Simulation summary

compound & space group & functional & result \\
\hline
Ca3Al2As4 & C2/c, #15 & DFT (r2SCAN) & volume 24.2 Å³/atom \\
LaSeBr & R-3m, #166 & hybrid DFT (HSE06) & theoretical band gap 3.57 eV \\